a free-standing (111) film of 6 cation layers cut from monoclinic (P21/c) HfO2, bare, doped with 1 Ti for Hf per 49 Å² cell, dopants in the outermost cation layer
functional: r2SCAN on r2SCAN+rVV10 geometries
remark: the same calculation in r2SCAN+rVV10 missed its lab check
Ti seg. energy vs. mid-film position (favorable when negative): -0.313 eV per Ti